formula & symmetry & case & theory & result \\
\hline
SnAg2Te3(010) surface & Fdd2, #43 & film thickness 20.3 Å & HISS & electron affinity χ 4.7 eV \\
chalcopyrite magnesium silicon diphosphide & - & Ga substituting for Si, 1 out of 16 & r2SCAN & unit-cell parameter a 5.736 Å; c 10.18 Å; ⟨d⟩ from the doped site to its 4 NNs 2.348 Å; atomic volume change ΔΩ/Ω0 0.392 % \\